Calculations on the (11-20) surface of trigonal yttrium hafnium nitride Y2HfN3 (P-3m1) (film 10.0 angstroms in thickness) with DFT-r2SCAN yield a surface energy of 2.5 J/m².
With DFT-r2SCAN, we obtain for the (010) surface of monoclinic silver zinc gallium telluride AgZnGaTe3 (Cm) (film 4.3 angstroms in thickness) a surface energy of 0.2 J/m².
Calculations on the (100) surface of orthorhombic cobalt chromium arsenide CoCrAs2 (Pmn21) (film 5.2 angstroms in thickness) with DFT-PBEsol yield a surface energy of 1.7 J/m².
Calculations on the (100) surface of tetragonal KNaMoO2F4 (P4/nmm) (film 9.0 angstroms in thickness) with PET-OMat-S (machine-learned potential) yield a surface energy of 0.2 J/m².
Calculations on the (11-20) surface of Pd2In3 (P-3m1) (9.1 Å film) with DFT-HSE06 (remark: doubtful: it includes the strain energy of another functional's geometry) yield a surface energy of 0.9 J/m².
Calculations on the (100) surface of Ti5ZnGa2 (I4/mmm) (9.9 Å film) with DFT-r2SCAN yield a surface energy of 1.8 J/m².
Calculations on the (10-11) surface of rhombohedral intermetallic Ni2AuSn4 (R-3m) (film 7.2 angstroms in thickness) with DFT-PBEsol yield a surface energy of 0.9 J/m².
With PET-OMat-S+D3(BJ) (machine-learned potential), we obtain for the (11-20) surface of trigonal Sr3SSe2 (P-3m1) (film 4.3 angstroms in thickness) a surface energy of 0.8 J/m².
With DFT-HSE06, we obtain for the (11-20) surface of Ga2PAs (R-3m) (9.8 Å film) (remark: doubtful: it includes the strain energy of another functional's geometry) a surface energy of 0.8 J/m².
With PET-OMat-S+D3(BJ) (machine-learned potential), we obtain for the (010) surface of orthorhombic intermetallic Sc3Cu (Pnma) (film 13.0 angstroms in thickness) (remark: doubtful) a surface energy of 1.7 J/m².
Calculations on the (010) surface of orthorhombic intermetallic SrAg2InGa (Imm2) (film 4.5 angstroms in thickness) with r²SCAN+SOC (remark: doubtful: it includes the strain energy of another functional's geometry) yield a surface energy of 0.8 J/m².
With HISS, we obtain for the (11-20) surface of Ta3AsP2 (P-6m2) (5.0 Å film) (remark: doubtful: it includes the strain energy of another functional's geometry) a surface energy of 2.5 J/m².
Calculations on the (110) surface of tetragonal intermetallic Pt4Sn (I4/m) (film 8.9 angstroms in thickness) with DFT-r2SCAN yield a surface energy of 1.7 J/m².
With DFT (LDA), we obtain for the (110) surface of tetragonal intermetallic Ti4Nb4Ir (I4/mmm) (film 13.6 angstroms in thickness) (remark: doubtful: it includes the strain energy of another functional's geometry) a surface energy of 2.5 J/m².
With PET-OMat-S (machine-learned potential), we obtain for the (100) surface of Mg2Cd3S4Se (Imm2) (8.2 Å film) a surface energy of 0.4 J/m².
Calculations on the (010) surface of Mg4La2PtPd (Amm2) (8.5 Å film) with HISS (remark: doubtful: it includes the strain energy of another functional's geometry) yield a surface energy of 1.0 J/m².